Calculated properties

Calculations on GaAl2P3(11-20) surface [P3m1] (7.7 Å thick) with DFT (PBEsol) yield an electron affinity (EA) of 4.30 eV.
With revTPSS, we obtain for a sheet of InGaSe2 (remark: doubtful) an electron affinity (EA) of 4.02 eV.
With PBE+D3(BJ), we obtain for a 2D form of In3Se2S [Cm] (1 ML) an electron affinity (EA) of 4.37 eV.
As measured, HfO2 (phase not stated) has an electron affinity of 2.5 eV. Calculations on rutile hafnium oxide(001) surface (6.4 Å thick) with DFT (PBE) yield an electron affinity (EA) of 2.28 eV.
Calculations on a (11-20) film of CdZn3S4 (about 8 Å thick (on the ordered crystal's own axes), with Se for the outermost S) with DFT (r2SCAN) yield an electron affinity (EA) of 3.65 eV.
In experiments on AlSb (zincblende, F-43m), the electron affinity is 3.65 eV. Calculations on the (10-10) surface of wurtzite AlSb [P63mc] (7.5 Å film) with HSE06@PBE yield an electron affinity (EA) of 3.57 eV.
Calculations on a 2D form of Bi6Sb2SeS11 with DFT (r2SCAN) (remark: doubtful) yield an electron affinity (EA) of 5.17 eV.
With PBEsol+D3(BJ), we obtain for a 2D form of In2SeS [P-3m1] (layer count 3) (remark: doubtful) an electron affinity (EA) of 4.98 eV.